{"compound": "H interstitial in amorphous In-Mg-O (In:Mg = 5:1)", "system": "independent structural model 5 with 145 atoms", "method": "r²SCAN", "remark": "a learned potential made the glass; not checked against measurements", "mean relative energy of all O-site configurations vs. the lowest-energy structure found, charge +1 [eV]": 0.78, "energy scatter (1σ) over all O sites, charge +1 [eV]": 0.39}